DFT results

LDA gives polar orthorhombic (Pca21) ZrO2 with Sr on 3.12% of the cation sites and compensating vacancies on 1.56% of the O sites ((111) growth plane, -3% biaxial strain, disorder represented by a single quasi-random Zr31SrO63 supercell) (remark: not checked against measurements) a calculated energy gap (counting any defect levels) of 3.52 eV.